Computed values

| Compound | Space group | Case | Functional | Remark | Result | experimental value |
|---|---|---|---|---|---|---|
| Rh4Pt5Zn | P4/mmm | - | r2SCAN meta-GGA | - | density of states within about 0.2 eV of the Fermi energy 1.418 states/eV per atom | - |
| Zr₂TaGe₂(100) surface | P4/mbm, No. 127 | 10.4-Å-thick slab | WC | - | density of states within about 0.2 eV of the Fermi energy 0.859 states/eV per atom | - |
| Ti₂NbSn(001) surface | Cmcm, No. 63 | 4.7-Å-thick slab | r2SCAN meta-GGA | doubtful: the cells may differ in a second way, such as a distortion that only some of them made, so their differences needn't come from the stated change | density of states within about 0.2 eV of the Fermi energy 1.154 states/eV per atom | - |
| ZrMoN2 | Pnma | (010) surface, 7.6 Å film | HSE06 hybrid DFT | - | density of states within about 0.2 eV of the Fermi energy 0.273 states/eV per atom | - |
| Ba₂LaO₃(001) surface | Immm, No. 71 | 11.5-Å-thick slab | r2SCAN meta-GGA | - | density of states within about 0.2 eV of the Fermi energy 0.337 states/eV per atom | - |
| LaRhPdGa₂ | P4/nmm, No. 129 | - | r2SCAN meta-GGA | - | density of states within about 0.2 eV of the Fermi energy 0.501 states/eV per atom | - |
| WMo₂O₆(001) surface | P4₂/mnm, No. 136 | 4.0-Å-thick slab | GGA-PBEsol | - | density of states within about 0.2 eV of the Fermi energy 0.221 states/eV per atom | - |
| Pt₂Ni | I4/mmm, No. 139 | - | optB86b-vdW | - | density of states within about 0.2 eV of the Fermi energy 1.496 states/eV per atom; average Fermi velocity 3.461 10⁵ m/s; electron spin polarization in an energy window around EF -33.95 %; largest single-site spin moment (m_max) 0.770 μB | - |
| YSc5P6 | C2/m | (010) surface, 16.9 Å film | vdW-DF | - | density of states within about 0.2 eV of the Fermi energy 0.209 states/eV per atom | - |
| FeCuAl | P4/nmm, No. 129 | - | GGA-PBEsol | - | density of states within about 0.2 eV of the Fermi energy 0.468 states/eV per atom; electron spin polarization in an energy window around EF -8.15 %; G_VRH 70.35 GPa; Young's modulus (Voigt–Reuss–Hill average) 182.5 GPa; stiffness matrix element C11 181.2 GPa; stiffness matrix element C12 128.8 GPa | - |
| Pd₂Au₈Ag | - | slab model of the (110) surface, approximately 8 Å thick, indexed in the ordered unit cell, with Hg on the outermost Au sites | HSE06 hybrid DFT | doubtful | density of states within about 0.2 eV of the Fermi energy 0.239 states/eV per atom | - |
| Ti₂GaGe₃(010) surface | Amm2, No. 38 | 10.9-Å-thick slab | r²SCAN+SOC | - | density of states within about 0.2 eV of the Fermi energy 0.559 states/eV per atom | - |
| LaY₄Al₂ | - | slab model of the (11-20) surface, approximately 8 Å thick, indexed in the ordered unit cell, with Ga on the outermost Al sites | DFT-LDA | - | density of states within about 0.2 eV of the Fermi energy 1.259 states/eV per atom | - |
| Mn₂Pd₃ | I4/mmm, No. 139 | - | r2SCAN meta-GGA | not the ground state | density of states within about 0.2 eV of the Fermi energy 0.349 states/eV per atom; electron spin polarization in an energy window around EF -33.80 %; largest single-site spin moment (m_max) 4.217 μB | Mn2Pd3 (phase not stated): ordered moment 4.1 μB (for Mn, neutron diffraction) |
| Zn2InSb2 | P-3m1 | (11-20) surface, 6.5 Å film | GGA-PBEsol | - | density of states within about 0.2 eV of the Fermi energy 0.374 states/eV per atom | - |
| Pt₂Ni₂Cu₅Al(100) surface | C2, No. 5 | 4.2-Å-thick slab | r2SCAN meta-GGA | - | density of states within about 0.2 eV of the Fermi energy 0.570 states/eV per atom | - |